Calculated properties

cubic perovskite barium titanate, applied [001]–[110] shear of +3.38%
functional: PBE+U
calculated minimum vertical band gap: 2.079 eV
measured: unstrained BaTiO3 (Pm-3m): band gap = 3.41 eV (thermal gap from high-temperature equilibrium conductivity (above 600 C), conductivity minimum vs PO2)